DFT results

When a free-standing (111) film of 5 cation layers cut from monoclinic (P21/c) ZrO2 (with 3 NH3 taken up on each face per 49 Å² cell) is calculated with LDA on r2SCAN+rVV10 geometries (remark: not checked against measurements; sensitive to the arrangement of H), the magnitude of the difference between its faces' vacuum levels is 0.00 eV.

When a freestanding Hf0.5Zr0.5O2 membrane with (100) faces and 8 cation layers, derived from the tetragonal P42/nmc polymorph (indexed using lattice parameters 3.6, 3.6 and 5.2 Å, alternating planes of hafnium and zirconium, uptake of 4 H2O per 37 Å² cell on each face) is calculated with r2SCAN on r2SCAN+rVV10 geometries (remark: not checked against measurements; some molecules are loosely bound and turn easily; sensitive to the arrangement of H), the magnitude of the difference between its faces' vacuum levels is 0.00 eV.

When a free-standing (001) film of 6 cation layers cut from monoclinic (P21/c) HfO2 (with 2 HF taken up on each face per 26 Å² cell) is calculated with PBEsol on r2SCAN+rVV10 geometries (remark: not checked against measurements; sensitive to the arrangement of H), the magnitude of the difference between its faces' vacuum levels is 0.55 eV.

When a free-standing rutile (P42/mnm) TiO2(001) slab with 10 cation layers (2×2 slab model with a 84 Å² cross section, 2 H2O added to each of its two faces) is calculated with r2SCAN on r2SCAN+rVV10 geometries (remark: not checked against measurements; sensitive to the arrangement of H), the magnitude of the difference between its faces' vacuum levels is 0.00 eV.

We ran PBEsol on r2SCAN+rVV10 geometries on a free-standing rutile (P42/mnm) SnO2(100) slab with 6 cation layers (2×1 slab model with a 30 Å² cross section, 2 NH3 added to each of its two faces) (remark: not checked against measurements; sensitive to the arrangement of H) and found that its magnitude of the difference between its faces' vacuum levels is 0.00 eV.

When an unsupported monoclinic θ-Al2O3(001) film (C2/m, 6 cation layers) (11.8 × 2.9 × 5.6 Å cell setting, 2×1 lateral supercell, uptake of 2 H2O per 34 Å² of each surface) is calculated with r2SCAN on r2SCAN+rVV10 geometries (remark: not checked against measurements; sensitive to the arrangement of H), the magnitude of the difference between its faces' vacuum levels is 0.00 eV.